Computed values

## interstitial hydrogen near the interfaces of a HfO₂/SiO₂ bilayer dielectric on Si(001), 1.0 Å into the Si from interface 1, the upper (001) face of Si against SiO2, bonded to 2 Si at charge +1, bonded to 1 Si at charge -1
r2SCAN results
remark: one site in one model; shallow levels aren't counted; probably a metastable form; its depth differs with its charge
stable defect charge at E_F − E_V = 0, with E_V that of Si: 1 e
stable charge q with the Fermi energy at the bottom of the Si conduction band: -1 e

## a regular Si-Si bond with added Cl near the interface of SiO2 on Si(001) (model 2), 1.9 Å into the Si from interface 1
r2SCAN results
remark: one site in one model; shallow levels aren't counted; the passivant doesn't stay bonded at the defect; the defect moves or rebonds away from this site; includes a wider rearrangement of the stack
stable defect charge at E_F − E_V = 0, with E_V that of Si: 1 e
stable charge q with the Fermi energy at the bottom of the Si conduction band: -1 e

## •Si≡Si_3 centre near the interface of Si(001)/SiO₂/Hf₀.₅Zr₀.₅O₂, 0.7 Å into the Si from interface 4, the lower (001) face of Si against SiO2
TASK results
remark: one site in one model; shallow levels aren't counted
stable defect charge at E_F − E_V = 0, with E_V that of Si: 0.00 e
stable charge q with the Fermi energy at the bottom of the Si conduction band: -1 e

## Si₃N₄/Si(001) interface with a nearby nitrogen vacancy, 0.3 Å into the amorphous Si3N4 from interface 1, at a site bonded to 3 Si
TASK results
remark: one site in one model; shallow levels aren't counted; the carrier is trapped on other atoms nearby; the defect moves or rebonds away from this site
stable defect charge at E_F − E_V = 0, with E_V that of Si: 0.00 e
stable charge q with the Fermi energy at the bottom of the Si conduction band: -1 e

## Si dangling bond back-bonded to two N and one O near the Si₄O₅N₂/Si(001) interface, 1.9 Å into the amorphous Si4O5N2 from interface 1
HISS results
remark: one site in one model; shallow levels aren't counted
stable defect charge at E_F − E_V = 0, with E_V that of Si: 1 e
stable charge q with the Fermi energy at the bottom of the Si conduction band: 0.00 e